Computed values

compound & system & theory & mixing energy relative to isostructural Sn4S5Se3 and Ge4S5Se3 sheets [meV/atom] \\
\hline
SnGe3S5Se3 & two-dimensional (2D) nanosheet & PET-OMat-S+D3(BJ) (machine-learned potential) & 15.73 \\